First-principles data

compound, symmetry, method, average volume per atom [A^3/atom]
WTaTiC3, "P-6, hexagonal", HISS, 11